Calculated properties

| Formula | Space group | Case | Method | Largest lasting moment of a d shell in the paramagnet [μB] | Largest instantaneous moment of a d shell [μB] |
|---|---|---|---|---|---|
| GaAl2Fe9 | Immm, orthorhombic | - | PBEsol+DMFT | 2.228 | 2.548 |
| B2 MnNi | Pm-3m, cubic | Zn-for-Mn substitution (ZnMn), 6.25% Zn substitution | PBEsol+DMFT | 3.531 | 3.683 |